crystal	symmetry	case	functional	remark	result
(2×1) Si(100) with H on every dimer atom, one each	-	etch step (*O)(*Si)(*SiH)SiF + HF(g) → (*O)(*SiH)SiF2 + *SiH (HF breaking the Si-Si back bond; O inserted in one of its back bonds), simulation cell with a 1.18 nm² cross-section parallel to the surface	ωB97M-V//r²SCAN+rVV10 with a CCSD(T) cluster correction	not checked against measurements	pre-reaction adsorption energy, negative for a bound state -0.38 eV; energy of the product relative to the separated reactants -1.54 eV
bare tungsten(110)	-	Mo(CO)6 adsorbed on a full inhibitor layer of 1,3-dimethylimidazol-2-ylidene (bound by IMe → C5H7N2* + ½ H2; 3.4 per nm²), less one molecule per cell,, cell footprint 1.48 nm²	transition-state theory on r²SCAN+rVV10	not checked against measurements; the adsorbed molecule has taken so much charge that it has all but reacted; with estimated vibrations	Arrhenius activation energy of molecular desorption at 250 °C 4.57 eV; log10 of the prefactor of molecular desorption in s⁻¹ at 250 °C 19.5; log10(k_des/s⁻¹) for molecular desorption at 150 °C -34.9; log10(k_des/s⁻¹) for molecular desorption at 250 °C -24.5; log10(k_des/s⁻¹) for molecular desorption at 350 °C -17.5
a single Rh adatom on Mo(100)	-	-	transition-state theory on RPBE with PBEsol's prefactor	the same calculation in r2SCAN+rVV10 missed its lab check on barriers; probably depends on the cell's size; the prefactor is assumed, and may be tenfold off	rate constant k_ex(25 °C) per path for exchange with a surface atom 8.3e-05 s⁻¹; rate constant k_ex(100 °C) per path for exchange with a surface atom 0.17 s⁻¹; rate constant k_ex(250 °C) per path for exchange with a surface atom 990 s⁻¹; rate constant k_ex(400 °C) per path for exchange with a surface atom 120000 s⁻¹
gas-phase dissociative electron attachment e⁻ + LaCl2(OMe) → LaCl(OMe) + Cl⁻	-	-	PBE0-D3(BJ)//ωB97X-D3(BJ)	not checked against measurements	E_th (thermochemical, 0 K) 1.71 eV
a single Cu adatom on Cu(111) with Cr in a quarter of its top layer	-	-	DFT-PBEsol	not checked against measurements; the added element's arrangement is assumed	E_d (hopping, easiest direction) 0.281 eV
oxygen segregated at the Rh(111)∥N-terminated wz-AlN(000-1) coincidence interface	-	one solute per 0.75 nm² of interface, lattice-matched at 4:3 surface cells with a 30° twist, mismatch strain of -0.1% and -0.1% taken up by AlN	RPBE	not checked against measurements; an idealized interface, with no sites tried inside the AlN	energy change on moving the solute from an interstitial site in bulk Rh to the most stable segregation site -1.38 eV
diamond-cubic germanium	-	N(Ge), N↑ − N↓ equivalent to 0 μB at q = +1 and 1 μB at q = 0	DD-r²SCAN	-	transition level ε(+/0) measured from the VBM 0.21 eV; transition level ε(+/0) measured down from the CBM 0.49 eV
Ti (titanium)	P63/mmc, no. 194	randomly distributed H interstitials, 12.0 defects per 100 lattice sites	r²SCAN on PBEsol geometries	-	approximate Ti share of the projected DOS at the Fermi level 100 %; approximate H share of the projected DOS at the Fermi level 0.0 %